Simulation summary

With DFT-r2SCAN, we obtain for Hf2CuZn3 in Fmmm a ΔH_f of -0.23 eV atom⁻¹.
With r²SCAN+rVV10, we obtain for Ba2PaSb3 in C2/m a ΔH_f of -1.07 eV atom⁻¹.
With DFT-r2SCAN, we obtain for BaMg4Ga4 in P4_2/nmc a ΔH_f of -0.28 eV atom⁻¹.
With DFT-r2SCAN, we obtain for PdGaAl4 in I4_1/amd a ΔH_f of -0.37 eV atom⁻¹.
Calculations on Sc3MgZn4 in I4/mmm with DFT-r2SCAN yield a ΔH_f of -0.37 eV atom⁻¹.
Calculations on NaY2BiO6 in R3 with DFT-r2SCAN yield a ΔH_f of -2.54 eV atom⁻¹.
With r²SCAN+rVV10, we obtain for AcOI (actinium oxide iodide) in P4/nmm a ΔH_f of -3.11 eV atom⁻¹.
With DFT-r2SCAN, we obtain for Sc2MgAg in P4/mmm a ΔH_f of -0.14 eV atom⁻¹.